DFT results

crystal & space group & system & method & remark & result & measured \\
\hline
monoclinic In$_5$GaSe$_6$ & Cm, #8 & 2D slab, 1-layer-thick film & DFT (LDA) & doubtful & IP 5.83 eV & - \\
rhombohedral MnHgTe$_2$ & R3m, #160 & (11$\bar{2}$0) facet, film thickness 6.8 Å & DFT-PBEsol & not the ground state & specific surface energy 0.30 J m-2 & - \\
rhombohedral ZnSiSb$_2$ & R3m, #160 & gallium-for-zinc substitution ($\mathrm{Ga_{Zn}}$), 1 out of 7 & optB88-vdW & doubtful: it includes the strain energy of another functional's geometry & substitution energy E$_{sub}$ -0.30 eV & - \\
stishovite (SiO2) & P42/mnm & (100) surface, 8.5 Å film & RPBE & - & conduction band minimum below the vacuum level 3.91 eV & SiO2 (phase not stated): electron affinity = 0.9 eV \\
monoclinic Hg$_2$ZnSe$_3$ & C2, #5 & - & DFT-r2SCAN & - & lattice parameter a 6.791 Å; unit cell dimension b 4.649 Å; c lattice constant 9.788 Å; cell angle beta (conventional cell) 95.60 degrees & - \\
hexagonal K$_2$Hg$_2$BiSb & P$\bar{6}$m2, #187 & neutral mercury antisite on the bismuth site ($\mathrm{Hg_{Bi}}$), 24-site supercell, all Δμ = 0 relative to the elemental phases & DFT-PBEsol & - & formation energy 0.18 eV & - \\
tetragonal TiWO$_4$ & P$\bar{4}$2$_1$m, #113 & (100) facet, film thickness 9.6 Å & DFT-PBEsol & - & vacuum work function 5.14 eV & - \\
cubic PtIn$_2$ & Fm$\bar{3}$m, #225 & zinc-for-indium substitution ($\mathrm{Zn_{In}}$), 1 out of 16 & DFT-r2SCAN & - & lattice parameter a 6.385 Å; average of the 4 shortest interatomic distances from the doping site 2.735 Å; per-atom volume change ΔV/V$_0$ -1.202 % & - \\